Calculated properties

WC gives Ga2SeSTe [Cc] a calculated lowest direct bandgap of 1.816 eV. r2SCAN+rVV10 gives ZrNbMn2 [P4/mmm] a formation energy of 0.02 eV/atom. vdW-DF2 predicts that scheelite ScVO4 (+1.5% (001) biaxial strain, out-of-plane dimension fixed) has a strain-induced change in total energy of 5.839 meV per atom and an average in-plane normal stress (+ tensile, − compressive) of 5.322 GPa. PET-OMat-S (machine-learned potential) gives half-Heusler ScPdSb [F-43m] a cell volume per atom of 21.6 A^3/atom. SevenNet-0+D3(BJ) (machine-learned potential) gives LaSeCl [F-43m] (remark: without LO-TO splitting) an ω_max(Γ) of 164 cm⁻¹. HISS gives LaSc2Ga3 [P4/mmm] a lowest Γ-point phonon frequency excluding acoustic modes (imaginary reported as negative) of 78.58 cm⁻¹. LDA gives Ni3Sn4 [C2/m] (+3.6% shear, axes [010] and [100]) (remark: without LO-TO splitting) an ω_max(Γ) of 248 cm⁻¹. EV93 predicts that BaSrAuBi [F-43m] (remark: doubtful) has a mean electronic dielectric constant ε_∞ of 22.02 and a direction-averaged n(0) of 4.693. HSE06 gives Ti3O [R-3c] a lowest Γ-point phonon frequency excluding acoustic modes (imaginary reported as negative) of 166.6 cm⁻¹. r2SCAN+D3(BJ) predicts that Ba2GaO3Br [P4/nmm] (cell parameters taken from Ba2InO3Br) (remark: without LO-TO splitting) has an ω_max(Γ) of 646 cm⁻¹. HSE06 predicts that MgNiTh2N4 [Pmm2] (remark: doubtful) has a calculated lowest direct bandgap of 0.850 eV. r²SCAN gives ordered Sc0.2In0.6Al0.2N [R3m] a formation energy of -0.66 eV/atom. PET-OMAD-S (machine-learned potential) predicts that ordered La3PSe1.5S0.5 [C2] has a cell volume per atom of 26.7 A^3/atom. PBEsol gives AgBSe2 [Cc] (at 4 GPa) (remark: doubtful) a total (electronic + ionic) dielectric constant of 13.2. HSE06+BSE gives Mg5CdO6 [P2/m] an exciton binding energy (lowest direct state) of 0.504 eV and a refractive index at 589 nm including excitonic effects of 1.855. EAM (force field) predicts that PtAg3 [Pm-3m] (uniaxial [001] strain of -1%) (remark: without LO-TO splitting) has an ω_max(Γ) of 194 cm⁻¹. SevenNet-0 (machine-learned potential) gives InAl3P2Sb2 [Cm] (-2% biaxial strain in the (001) plane) a strain-induced change in total energy of 5.249 meV per atom and an average in-plane normal stress (+ tensile, − compressive) of -1.593 GPa. r²SCAN gives ordered Sc0.25In0.5Al0.25N [Cmmm] (at 4.5 GPa) a lowest Γ-point phonon frequency excluding acoustic modes (imaginary reported as negative) of 113.0 cm⁻¹. GAM predicts that ordered PdTeI0.5Br1.5 [Pm] (remark: doubtful: it includes the strain energy of another functional's geometry) has a formation energy of -0.29 eV/atom. r²SCAN predicts that Sc5Co4Ni [P4/mmm] (uniaxially strained by +2.4% along [100], zero transverse strain) has a net magnetic moment μ of 0.12 μB/atom. r²SCAN gives Mg2Zn2SnPbO8 [C2/m] a cell volume per atom of 11.8 A^3/atom. PBEsol predicts that CuAlGaS3Br [Cm] has a G_H of 24.76 GPa, an aggregate Young's modulus Y (VRH) of 63.06 GPa, a maximum zone-centre phonon frequency ω_max of the modelled cell of 448.9 cm⁻¹, a ΔH_mix relative to CuGa2S3Br (Cm) and CuAl2S3Br (Cm) of -3.341 meV per atom, a Poisson's ratio (Voigt–Reuss–Hill average) of 0.274 and a longitudinal sound velocity v_l (polycrystalline) of 4.577 km s⁻¹. rev-vdW-DF2 gives Mg2ScPd2 [C2/m] a cell volume per atom of 17.6 A^3/atom. PBEsol gives Ba4HfGe3O12 [P4/mmm] a lowest Γ-point phonon frequency excluding acoustic modes (imaginary reported as negative) of 104.4 cm⁻¹, a mean electronic dielectric constant ε_∞ of 5.118 and a direction-averaged n(0) of 2.262.